LaAgMgTe3 (P21/m)
functional: r2SCAN and r2SCAN+rVV10
static dielectric constant: 19.5

tetragonal ordered AgIn<sub>0.5</sub>Al<sub>0.5</sub>Te<sub>2</sub> (I-4, No. 82)
functional: DFT (r2SCAN)
remark: signs depend on the cell's orientation
second-harmonic coefficient (d14): -93.9 pm/V
second-harmonic coefficient (d31): -24.6 pm/V

CuInAl4S8 (R3m), at 600 K
functional: DFT (r2SCAN)
lattice thermal conductivity within one 100 nm grain (a): 1.7 W/(m K)
lattice thermal conductivity within one 100 nm grain (b): 1.7 W/(m K)
lattice thermal conductivity within one 100 nm grain (c): 1.9 W/(m K)

monoclinic BaAg<sub>2</sub>SnSe<sub>2</sub>S<sub>2</sub> (C2, No. 5)
functional: r2SCAN + spin-orbit coupling
remark: The undoped crystal's own electrons and holes change the coefficient by 10 μV/K or more up to 10¹⁸ per cm³ at 900 K, and the second set's often at heavier doping and lower temperature too. Those values hang on the gap, and on giving electrons and holes the same relaxation time. r2SCAN usually makes a gap too narrow. HSE06 gives these bands a gap of 1.14 eV
undoped Seebeck coefficient (third, 300 K): -290 μV/K
undoped Seebeck coefficient (third, 600 K): -149 μV/K
undoped Seebeck coefficient (third, 900 K): -88 μV/K